Compound & Space group & Case & Theory & Remark & Result \\
\hline
Y3SbTe2 & P-3m1 & - & PET-OMat-S (machine-learned potential) & - & lowest Γ-point phonon frequency excluding acoustic modes (imaginary reported as negative) 75.12 cm⁻¹ \\
Ti2Sn3S7Se3 & P3m1 & +1.5% uniaxial strain along [11-20] & rVV10 & - & lowest Γ-point phonon frequency excluding acoustic modes (imaginary reported as negative) 15.05 cm⁻¹ \\
VTl$_2$F$_4$ & I4/mmm, #139 & ε$_{biax}$ = +2.4% in the (001) plane, all other strains zero & PET-OMat-S (machine-learned potential) & - & lowest Γ-point phonon frequency excluding acoustic modes (imaginary reported as negative) 15.10 cm⁻¹ \\
Sc$_2$HfN$_2$ & R$\bar{3}$m, #166 & - & PET-MAD-S 1.6 (machine-learned potential) & - & lowest Γ-point phonon frequency excluding acoustic modes (imaginary reported as negative) 153.7 cm⁻¹ \\
ordered Sn$_{0.5}$Ge$_{0.5}$O$_2$ & I$\bar{4}$m2, #119 & at 5 GPa & DFT-PBEsol & - & lowest Γ-point phonon frequency excluding acoustic modes (imaginary reported as negative) 154.4 cm⁻¹; lattice thermal conductivity perpendicular to the c axis at 300 K 11.57 W/(m K) \\
Te$_2$Se & R3m, #160 & - & rev-vdW-DF2 & - & lowest Γ-point phonon frequency excluding acoustic modes (imaginary reported as negative) 89.06 cm⁻¹; average lattice thermal conductivity at 300 K 3.116 W/(m K); lattice thermal conductivity perpendicular to the c axis at 300 K 4.132 W/(m K); c-axis phonon thermal conductivity κ$_{ph}$ at T = 300 K 1.083 W/(m K); directionally averaged lattice thermal conductivity at 300 K without isotope scattering 3.148 W/(m K) \\
ZnVF6 & P312 & - & DFT-PBEsol & - & lowest Γ-point phonon frequency excluding acoustic modes (imaginary reported as negative) 121.9 cm⁻¹ \\
NaIH$_6$ & R$\bar{3}$m, #166 & - & DFT-PBEsol & doubtful & lowest Γ-point phonon frequency excluding acoustic modes (imaginary reported as negative) -59.18 cm⁻¹ \\